Within r²SCAN, a Ga dangling bond (backed by three N) near the interface of SiO2 on the polar faces of GaN (0.7 Å into the GaN from interface 1, the Ga face, (0001), of GaN against SiO2, total charge +1, reaction: Ga-H + H on an anion → bare Ga + H2) (remark: one path at one site in one model; r2SCAN's zero-point terms may not suit the hybrids; not checked against measurements) is found to have an E_TS relative to isolated DB⁰ + H2(g) + h⁺ at the GaN VBM of -2.37 eV.